{"compound": "In2SSe2", "space_group": "C2/m", "method": "r2SCAN+D3(BJ)", "mean electron effective mass [electron masses]": 0.16}
{"compound": "La2NiY", "space_group": "P4mm", "method": "PET-OMat-S (machine-learned potential)", "lowest optical phonon at the zone centre (negative if imaginary) [cm⁻¹]": 53.57}
{"compound": "LaMg4Y", "space_group": "F-43m", "system": "Ca_Y, 1 out of 8", "method": "hybrid DFT (HSE06)", "density of states within about 0.4 eV of the Fermi level [states/eV per atom]": 0.777}
{"compound": "As7Ca2Ir8La2P", "space_group": "I4mm", "method": "PET-OMat-S (machine-learned potential)", "volume [Å³ per atom]": 19}
{"compound": "Ag2MnGeS4", "space_group": "I-4", "system": "neutral Cu interstitial, 32-atom cell, from the pure elements", "method": "hybrid DFT (HSE06)", "remark": "doubtful: it includes the strain energy of another functional's geometry", "formation energy [eV]": 1.7}
{"compound": "As4In5P", "space_group": "Imm2", "method": "hybrid DFT (HSE06)", "formation energy [eV per atom]": -0.4}
{"compound": "Ba2Bi2Mg", "space_group": "Ibam", "method": "vdW-DF2", "remark": "doubtful", "hole mass (harmonic mean over directions) [m_e]": 0.330}
{"compound": "BNiTa", "space_group": "Cmcm", "method": "DFT (r2SCAN)", "lattice constant a [Å]": 3.268, "lattice constant b [Å]": 13.23, "lattice constant c [Å]": 3.055, "density [g/cm³]": 12.60, "mean distance to the nearest neighbour [Å]": 2.138, "shortest distance between two atoms [Å]": 1.791}
{"compound": "ZrW4Mo5", "space_group": "P4/mmm", "system": "(101) surface, 6.2 Å film", "method": "rev-vdW-DF2", "remark": "doubtful", "density of states within about 0.2 eV of the Fermi level [states/eV per atom]": 0.905}
{"compound": "(001) CoLaO3 surface", "space_group": "Pnma", "system": "thickness t = 10.8 Å", "method": "DFT (PBEsol)", "net magnetic moment [μB per atom]": 0.2}
{"compound": "Ca3Sn", "space_group": "P63/m", "system": "(10-11) surface, 12.4 Å film", "method": "r2SCAN+D3(BJ)", "density of states within about 0.2 eV of the Fermi level [states/eV per atom]": 0.556}
{"compound": "AlPd5Sc2", "space_group": "Pbam", "system": "W_Sc, 1 out of 8", "method": "DFT (r2SCAN)", "density of states within about 0.4 eV of the Fermi level [states/eV per atom]": 0.628}
{"compound": "Mo2Se8VW", "space_group": "P3m1", "method": "r2SCAN+rVV10", "density of states within about 0.4 eV of the Fermi level [states/eV per atom]": 0.114, "spin polarisation near the Fermi level [%]": -21.72, "largest spin moment on one atom [μB]": 1.084}
{"compound": "Ba2Sc2Sb2P", "space_group": "I4/mmm", "method": "MACE-MPA-0 (machine-learned potential)", "remark": "without LO-TO splitting", "highest zone-center phonon frequency [cm⁻¹]": 413}
{"compound": "Co2GaZr5", "space_group": "I4/mcm", "system": "Li_Ga, 1 out of 4", "method": "DFT (LDA)", "remark": "doubtful: it includes the strain energy of another functional's geometry", "substitution energy [eV]": 2.2}
{"compound": "GaRuU", "space_group": "P31m", "system": "neutral Vac_Ru (next to 3 Ga and 6 U), 27 atoms per supercell", "method": "DFT (LDA)", "remark": "doubtful", "net spin moment of the cell [μB]": 0.000}
{"compound": "(100) Au2S4SnSr surface", "space_group": "I222", "system": "thickness t = 6.5 Å", "method": "hybrid DFT (HSE06)", "ionization potential [eV]": 6.6}
{"compound": "AgLiO4S", "space_group": "I-4", "system": "Mn_Ag, 1 out of 5", "method": "hybrid DFT (HSE06)", "remark": "doubtful: the moment doesn't fit the electron count, so bands are partly filled on this k-mesh", "theoretical widest gap near the Fermi level [eV]": 4.450, "theoretical gap between filled and empty levels [eV]": 0.000, "net spin moment of the cell [μB]": 4.75, "largest spin moment on one atom [μB]": 4.571}
{"compound": "OSr2Te", "space_group": "Cmcm", "method": "DFT (r2SCAN)", "lattice constant a [Å]": 4.276, "lattice constant b [Å]": 14.78, "lattice constant c [Å]": 7.221}
{"compound": "(11-20) Fe5Mn3 surface", "space_group": "R-3m", "system": "thickness t = 6.1 Å", "method": "MEAM (force field)", "surface energy [J/m²]": 2.0}
{"compound": "B2Fe2N3Y3", "space_group": "I4/mmm", "method": "DFT (PBEsol)", "formation energy [eV per atom]": -1.3}
{"compound": "Nb4Mo5", "space_group": "I4/mmm", "system": "V substituting for Nb, 1 in 12", "method": "DFT (PBEsol)", "density of states within about 0.4 eV of the Fermi level [states/eV per atom]": 0.605}
{"compound": "PdRh2", "space_group": "I4/mmm", "system": "Ru_Rh, 1 out of 18", "method": "DFT (r2SCAN)", "lattice constant a [Å]": 2.713, "lattice constant c [Å]": 11.51, "mean distance from the doped site to its 12 nearest neighbours [Å]": 2.686, "change in volume per atom [%]": -0.054}
{"compound": "(010) Fe3MnNi3Pt surface", "space_group": "Imm2", "system": "thickness t = 9.0 Å", "method": "DFT (PBEsol)", "net magnetic moment [μB per atom]": 1.7}